Simulation summary

With r2SCAN+rVV10, we obtain for polar orthorhombic (Pca21) Hf0.5Zr0.5O2 with Al on 3.12% of the cation sites and Ta on 3.12% of the cation sites (stress-free, one quasi-random Hf15Zr15AlTaO64 cell) an effective coordination number (ECN) of Al of 5.6, a mean bond length of aluminum atoms of 1.969 Å, an effective coordination number (ECN) of Hf of 6.7, a mean bond length of hafnium atoms of 2.128 Å, an effective coordination number (ECN) of Zr of 6.7 and a mean bond length of zirconium atoms of 2.142 Å.

With r2SCAN+rVV10, we obtain for wurtzite Al0.75Sc0.25N with La on 8.33% of the cation sites ((0001) film at +2% biaxial strain, one quasi-random Al32Sc12La4N48 cell) an effective coordination number (ECN) of Al of 3.9, a mean bond length of aluminum atoms of 1.927 Å, an effective coordination number (ECN) of La of 4.2, a mean bond length of lanthanum atoms of 2.348 Å, an effective coordination number (ECN) of Sc of 4.1 and a mean bond length of scandium atoms of 2.113 Å.

With r2SCAN+rVV10, we obtain for wurtzite Al0.83Sc0.17N with La on 4.17% of the cation sites (stress-free, one quasi-random Al38Sc8La2N48 cell) an effective coordination number (ECN) of Al of 4.0, a mean bond length of aluminum atoms of 1.906 Å, an effective coordination number (ECN) of La of 4.0, a mean bond length of lanthanum atoms of 2.300 Å, an effective coordination number (ECN) of Sc of 4.0 and a mean bond length of scandium atoms of 2.072 Å.

With r2SCAN+rVV10, we obtain for P21/c ZrO2 co-doped with 6.25% Al and 6.25% Gd on the cation sublattice, charge-compensated by vacancies on 3.12% of O sites (fully relaxed, single Zr28Al2Gd2O62 SQS) an effective coordination number (ECN) of Al of 5.2, a mean bond length of aluminum atoms of 1.920 Å, an effective coordination number (ECN) of Zr of 6.5, a mean bond length of zirconium atoms of 2.133 Å, an effective coordination number (ECN) of Gd of 6.8 and a mean bond length of gadolinium atoms of 2.303 Å.

With r2SCAN+rVV10, we obtain for ZB AlN containing 16.7% neodymium (cation basis) (fully relaxed, single Al40Nd8N48 SQS) an effective coordination number (ECN) of Al of 4.0, a mean bond length of aluminum atoms of 1.912 Å, an effective coordination number (ECN) of Nd of 4.0, a mean bond length of neodymium atoms of 2.289 Å, an effective coordination number (ECN) of N of 3.5 and a mean bond length of nitrogen atoms of 1.924 Å.

With r2SCAN+rVV10, we obtain for La-substituted Al0.75Sc0.25N in the rocksalt structure (La cation-site fraction 2.08%) (fully relaxed, single Al35Sc12LaN48 SQS) an effective coordination number (ECN) of Al of 5.7, a mean bond length of aluminum atoms of 2.058 Å, an effective coordination number (ECN) of Sc of 5.8, a mean bond length of scandium atoms of 2.164 Å, an effective coordination number (ECN) of La of 5.8 and a mean bond length of lanthanum atoms of 2.309 Å.

Calculations on antipolar orthorhombic (Pbca) HfO2 with Al on 6.25% of the cation sites and compensating vacancies on 1.56% of the O sites, with the dopants filling adjacent cation planes in turn, normal to the polar phase's b axis (fully relaxed Hf30Al2O63 supercell) with r2SCAN+rVV10 yield an effective coordination number (ECN) of Al of 5.2, a mean bond length of aluminum atoms of 1.944 Å, an effective coordination number (ECN) of Hf of 6.7, a mean bond length of hafnium atoms of 2.127 Å, an effective coordination number (ECN) of O of 3.4 and a mean bond length of oxygen atoms of 2.113 Å.

With r2SCAN+rVV10, we obtain for h-BN-like Al0.67Sc0.33N with 16.7% La substitution on the cation sublattice, layers constrained to be planar (epitaxially strained to the (0001) plane of the wurtzite phase at -1% biaxial strain, single Al24Sc16La8N48 SQS) an effective coordination number (ECN) of Al of 3.5, a mean bond length of aluminum atoms of 1.869 Å, an effective coordination number (ECN) of Sc of 4.1, a mean bond length of scandium atoms of 2.084 Å, an effective coordination number (ECN) of La of 3.9 and a mean bond length of lanthanum atoms of 2.328 Å.

Calculations on In-substituted Al0.83Sc0.17N in the rocksalt structure (In cation-site fraction 16.7%) (fully relaxed, single Al32Sc8In8N48 SQS) with r2SCAN+rVV10 yield an effective coordination number (ECN) of Al of 5.7, a mean bond length of aluminum atoms of 2.063 Å, an effective coordination number (ECN) of Sc of 5.9, a mean bond length of scandium atoms of 2.179 Å, an effective coordination number (ECN) of In of 5.9 and a mean bond length of indium atoms of 2.220 Å.

With r2SCAN+rVV10, we obtain for ZB AlN containing 33.3% neodymium (cation basis) (fully relaxed, single Al32Nd16N48 SQS) an effective coordination number (ECN) of Al of 3.9, a mean bond length of aluminum atoms of 1.924 Å, an effective coordination number (ECN) of Nd of 4.0, a mean bond length of neodymium atoms of 2.321 Å, an effective coordination number (ECN) of N of 3.1 and a mean bond length of nitrogen atoms of 1.959 Å.

With r2SCAN+rVV10, we obtain for the zinc-blende phase of AlN in which hafnium substitutes for 4.17% of the cations and carbon for 4.17% of the anions (fully relaxed, single Al46Hf2C2N46 SQS) an effective coordination number (ECN) of Al of 4.0, a mean bond length of aluminum atoms of 1.899 Å, an effective coordination number (ECN) of Hf of 4.0, a mean bond length of hafnium atoms of 2.044 Å, an effective coordination number (ECN) of C of 3.9 and a mean bond length of carbon atoms of 1.954 Å.

Calculations on Al:ZrO2, tetragonal P42/nmc, 6.25% cation-site substitution with 1.56% compensating and 1.56% additional uncompensated O-site vacancies (fully relaxed, single Zr30Al2O62 SQS) with r2SCAN+rVV10 yield an effective coordination number (ECN) of Al of 4.0, a mean bond length of aluminum atoms of 1.823 Å, an effective coordination number (ECN) of Zr of 6.5, a mean bond length of zirconium atoms of 2.147 Å, an effective coordination number (ECN) of O of 3.1 and a mean bond length of oxygen atoms of 2.117 Å.